Computed values

| Crystal | Symmetry | System | experiment | Theory | Remark | Result |
|---|---|---|---|---|---|---|
| Pt2Al3 | P-3m1, no. 164 | - | - | DFT (PBEsol) | - | volume 15.9 A^3/atom |
| Zn3O2S | Imm2, no. 44 | - | - | DFT (PBE) | - | a-axis lattice constant 3.473 Å; unit-cell edge length b 10.42 Å; c-axis length 4.822 Å; theoretical density 4.952 g cm⁻³; mean nearest-neighbour distance 2.059 Å; d_min(Zn–first shell) 2.008 Å |
| MoO2Br2 | - | sheet, +0.5% biaxial strain in its plane | - | optB88-vdW | - | strain-induced change in total energy 0.377 meV atom⁻¹; average in-plane stress (tensile positive) 0.454 N/m |
| ZrSnS4 | - | free-standing 2D crystal, +1.6% uniaxial strain in its plane, at right angles to a shortest lattice vector | - | PET-MAD-S 1.6 (machine-learned potential) | without LO-TO splitting | top zone-centre optical mode 347 cm⁻¹ |
| Sr2RuTaO6 | P4/mmm | - | - | SevenNet-l3i5 (machine-learned potential) | - | Voigt–Reuss–Hill shear modulus 69.72 GPa; VRH Young's modulus 184.3 GPa; elastic stiffness c11 314.9 GPa; elastic stiffness c12 115.6 GPa; elastic stiffness c13 105.3 GPa; elastic stiffness c33 271.2 GPa |
| β-Sn3N4 | - | +2% biaxial strain in the (11-20) plane, other dimensions held | - | DFT-LDA | - | strain-induced change in total energy 11.76 meV atom⁻¹; average in-plane stress (tensile positive) 5.723 GPa |
| B2NAs | P-6m2, no. 187 | - | - | HSE06@PBE | - | theoretical minimum vertical band gap 0.752 eV |
| Zr2Ti2Ge3Si5 | C2, no. 5 | - | - | DFT (PBEsol) | - | ΔHf -0.59 eV/atom |
| GaY3N4 | P-43m | - | - | r2SCAN meta-GGA | - | electron effective mass m* 0.28 m_e |
| Ba3HfPb2O9 | Amm2, no. 38 | - | - | SevenNet-l3i5 (machine-learned potential) | without LO-TO splitting | top zone-centre optical mode 696 cm⁻¹ |
| wurtzite CdS | P63mc | on the lattice of HgS | unstrained CdS (wurtzite, P63mc): band gap = 2.5 eV | DFT-LDA | - | theoretical minimum vertical band gap 0.805 eV |
| Y2InGaO6 | P-6m2, no. 187 | on the lattice of Sc2InGaO6 | - | BLYP | - | electron effective mass m* 0.42 m_e |
| SiGa | I-4m2, no. 119 | on the lattice of SiSn | - | AM05 | - | theoretical band gap 0.00 eV |
| Ti3NiSi4 | Pmm2, no. 25 | - | - | DFT-LDA | - | theoretical band gap 0.00 eV |
| FeRhNi2 | P3m1, no. 156 | - | - | MACE-MPA-0 (machine-learned potential) | without LO-TO splitting | top zone-centre optical mode 265 cm⁻¹ |
| vacancy-ordered double perovskite Rb2TeCl6 | Fm-3m, no. 225 | - | - | GW (G0W0@PBEsol) | - | theoretical minimum vertical band gap 4.337 eV |
| ZrTe2 | - | free-standing 2D crystal | - | DFT (PBE) | - | DOS within ~0.2 eV of EF 0.276 states/eV per atom |
| GeSiN2O | Cm | -2.25% biaxial strain in the (100) plane | - | PET-MAD-S 1.6 (machine-learned potential) | - | strain-induced change in total energy 12.75 meV atom⁻¹; average in-plane stress (tensile positive) -7.195 GPa |
| BaPbSn2O6 | P4/mmm, no. 123 | - | - | DFT-LDA | - | theoretical band gap 1.05 eV |
| BaCaRu2O6 | P4/mmm, no. 123 | - | - | DFT (PBE) | - | net spin moment 0.33 Bohr magnetons per atom |
| Mg3Zn5Te8 | Pm, no. 6 | - | - | r2SCAN meta-GGA | - | theoretical density 4.845 g cm⁻³; mean nearest-neighbour distance 2.676 Å; a-axis lattice constant 6.242 Å; unit-cell edge length b 4.404 Å; c-axis length 17.71 Å; β (conventional cell) 90.00 deg |
| TiNb3Rh6Al2 | P-3m1, no. 164 | - | - | PET-OMat-S (machine-learned potential) | - | wavenumber of the lowest-lying optical phonon at the Brillouin zone centre (negative if imaginary) 30.28 cm⁻¹ |
| WSiC2 | P3m1, no. 156 | - | - | DFT (PBE) | - | DOS within ~0.2 eV of EF 0.407 states/eV per atom |
| Mg2Hg2S3Se | P3m1, no. 156 | - | - | DFT (PBE) | - | ΔHf -0.82 eV/atom |